Crystal	Space group	System	Method	Remark	Result
Fe₂AlGe (iron aluminum germanide)	P4/mmm	neutral Fe(Al) center, 32-atom supercell, elemental reference states	GGA-PBEsol	-	ΔEf 0.6 eV
pentaniobium trisilicide (Nb₅Si₃)	Fmmm	Ir(Nb) center (site 1 of 3), 1 out of 20	HSE	-	mean density of states in a window of roughly ±0.4 eV centred on EF 0.354 states/eV per atom
YSO	Cmce	neutral V(S) center, 36-atom supercell, elemental reference states	r²SCAN	-	ΔEf 0.1 eV
SnGePb3Si3	Cm	-	WC	-	mean density of states in a window of roughly ±0.4 eV centred on EF 0.180 states/eV per atom
Ti₅Ge₃O	P6₃/mcm	neutral V(Ge) center, simulation box of 36 atoms	r²SCAN	-	mean outward relaxation of the nearest neighbours around the defect -0.034 Å; max. displacement of host atoms 0.113 Å
In₂B₅N₇	Cm	Cd(In) center (site 2 of 2), 25% Cd substitution	r²SCAN	-	calculated energy gap between occupied and unoccupied states 0.000 eV
Hf₂TiIrO₈ (hafnium titanium iridium oxide)	Cmm2	(010) slab, film 10.1 angstroms in thickness	r²SCAN	-	calculated E_gap 0.0 eV
ScPd5In2	I4/mmm	neutral In vacancy, 32-atom cell, from the pure elements	SCAN+rVV10	doubtful: it includes the strain energy of another functional's geometry	ΔEf 1.5 eV
magnesium sulphide (MgS)	P4₂/mnm	Te(S) center, 1 out of 16	HSE	-	calculated widest gap in the density of states around EF 3.910 eV; calculated energy gap between occupied and unoccupied states 3.910 eV
TaSi2C3	Cmc21	-	r2SCAN+rVV10	-	cell volume per atom 11 Å³/atom
Ti5Pd	P4/mmm	-	HSE12s	-	calculated E_gap 0.0 eV
CuRhSiS4	Imma	Ir substituting for Rh, 1 in 4	BLYP	-	calculated widest gap in the density of states around EF 1.024 eV; calculated energy gap between occupied and unoccupied states 1.024 eV
Y₂IrSi (yttrium iridium silicide)	C2	-	HSE	-	mean density of states in a window of roughly ±0.4 eV centred on EF 0.531 states/eV per atom
Sc7Co2S2	Imm2	(010) surface, 13.5 Å film	GGA-PBEsol	-	E_surf 2.0 J m⁻²
La-Y-Pt compound La₃YPt₈	Cm	Hf(La) center (next to 4 La and 12 Pt), 1 out of 9	HSE	doubtful: the average over energy may be far from the value at the Fermi level itself, and can even change the other way	mean density of states in a window of roughly ±0.4 eV centred on EF 0.376 states/eV per atom
CsHPtF₆	C2	Ga(Pt) center, 1 out of 4	BLYP	-	calculated widest gap in the density of states around EF 2.319 eV; calculated energy gap between occupied and unoccupied states 0.000 eV
Hf4FeP	P4/mcc	C substituting for P, 1 in 4	GGA-PBEsol	-	mean density of states in a window of roughly ±0.4 eV centred on EF 0.940 states/eV per atom
Y-Ti-Pt-Al compound Y₂TiPt₃Al₄	P4̄m2	neutral V(Al) center (site 3 of 3), 30-atom supercell, elemental reference states	PET-OMat-S (machine-learned potential)	-	ΔEf 1.0 eV
Nb₄WCr₃N₄ (niobium tungsten chromium nitride)	Amm2	neutral V(Cr) center (14-fold site), simulation box of 24 atoms	GGA-PBEsol	-	mean density of states in a window of roughly ±0.4 eV centred on EF 0.474 states/eV per atom
Ag7PdAl	Imm2	-	MACE-MPA-0 (machine-learned potential)	-	bulk modulus B 86 GPa
ZrNbW₂N₄ (zirconium niobium tungsten nitride)	P6̄m2	(112̄0) slab, film 4.4 angstroms in thickness	GGA-PBEsol	-	mean density of states in a window of roughly ±0.2 eV centred on EF 0.524 states/eV per atom
Sr2Ag6In	P-3m1	(10-10) surface, 15.9 Å film	PET-OMAD-S (machine-learned potential)	-	E_surf 0.7 J m⁻²
1T-PtSe2	P-3m1	Bi substituting for Pt, 1 in 9	rVV10	doubtful: it relaxed to a cell whose proportions differ from the given one's by over 8%	mean density of states in a window of roughly ±0.4 eV centred on EF 0.324 states/eV per atom
Sr₃RuC₄ (strontium ruthenium carbide)	C2/m	(010) slab, film 7.5 angstroms in thickness	PET-OMat-S (machine-learned potential)	-	E_surf 0.8 J m⁻²
Nb-Fe-Co-Al compound Nb₃Fe₇CoAl	P3m1	-	GGA-PBEsol	not the ground state	mean density of states in a window of roughly ±0.4 eV centred on EF 1.178 states/eV per atom; spin polarization near EF -0.26 %; maximum atom-resolved spin moment 1.247 μ_B
chalcopyrite AgGaSe2	I-42d	Co substituting for Ag, 1 in 8	r²SCAN	-	ΔE_sub 1.0 eV
Pt2AgSn4	R-3m	neutral Pt-on-Sn antisite (6-fold site), 28-atom cell	GGA-PBEsol	-	mean density of states in a window of roughly ±0.4 eV centred on EF 0.382 states/eV per atom
Ti₃VO₈ (titanium vanadium oxide)	Immm	-	SevenNet-l3i5 (machine-learned potential)	-	formation energy referenced to the Pnnm phases of VO₂ and TiO₂ 2.365 meV/atom
Ta-Pd-Cu compound TaPd₆Cu₅	-	film, in (010) orientation,, thickness ≈ 12 Å, indexed as {110} in the underlying tetragonal cell, Ni substituted for the outermost Cu	r²SCAN	-	total magnetic moment per atom 0.1 μB/atom
Sc₅GeSe₅	P1̄	-	r²SCAN	-	mean density of states in a window of roughly ±0.4 eV centred on EF 0.245 states/eV per atom
LaY₄Se₅ (lanthanum yttrium selenide)	R3̄m	neutral Nᵢ center, simulation box of 30 atoms	GGA-PBEsol	-	mean density of states in a window of roughly ±0.4 eV centred on EF 0.425 states/eV per atom
Cs₂RbGaF₆ (cesium rubidium gallium fluoride)	Fm3̄m	Se(F) center, 1 out of 18	r2SCAN+D4	-	cell spin magnetic moment 1 μ_B; maximum atom-resolved spin moment 0.608 μ_B